{"formula": "cobalt pyrovanadate", "sg": "C2/c, monoclinic", "xc": "r²SCAN+U", "lead of the best altermagnetic order over the best other [meV per magnetic atom]": -1.1}
{"formula": "phosphorus monoxide", "sg": "P-3m1, trigonal", "xc": "r²SCAN+rVV10", "volume [Å³/atom]": 17}
{"formula": "Zr3TaTc3C4", "sg": "I4mm", "xc": "a learned potential, on a structure that the potential relaxed and DFT didn't", "volume by a learned potential, on a structure that it relaxed and DFT didn't [Å³ per atom]": 12.95, "formation energy by a learned potential, on a structure that it relaxed and DFT didn't [eV per atom]": -0.626, "energy above rivals by a learned potential, on a structure that it relaxed and DFT didn't [meV per atom]": 100}
{"formula": "OsSb2O7", "sg": "P2_1/c, monoclinic", "xc": "r²SCAN+rVV10", "density [g/cm³]": 8.11, "energy above competing phases [meV/atom]": 18, "cohesive energy [eV/atom]": 4.78, "states at Fermi level [per eV per atom]": 0.03}
{"formula": "Ga2In2FeZnO7N", "sg": "P3m1, trigonal", "xc": "r²SCAN+U", "formation energy [eV/atom]": -1.7}
{"formula": "AlLiNaGe", "sg": "P-3m1, trigonal", "xc": "r²SCAN", "formation energy [eV/atom]": -0.3}
{"formula": "HfBaSeS2", "sg": "Pnma, orthorhombic", "xc": "r²SCAN+rVV10", "formation energy [eV/atom]": -2.1}
{"formula": "RuTi2O5", "sg": "P2_1/c, monoclinic", "xc": "r²SCAN+U", "density [g/cm³]": 5.44, "energy above competing phases [meV/atom]": 93, "states at Fermi level [per eV per atom]": 0.15}
{"formula": "Fe8Nb3Zr(103) slab", "sg": "P-4m2, tetragonal", "xc": "r²SCAN", "surface energy [J/m2]": 2.6}
{"formula": "SrB2TeO6", "sg": "P2_1/c, monoclinic", "case": "no spin", "xc": "r²SCAN", "volume [Å³/atom]": 13}
{"formula": "Cd3Pr2Sb4", "sg": "Cmcm, orthorhombic", "xc": "r²SCAN+rVV10", "density [g/cm³]": 7.69, "energy above competing phases [meV/atom]": 42, "states at Fermi level [per eV per atom]": 0.47}
{"formula": "WV8Ge", "sg": "Amm2, orthorhombic", "xc": "r²SCAN", "magnetic moment [μB/atom]": 0.0}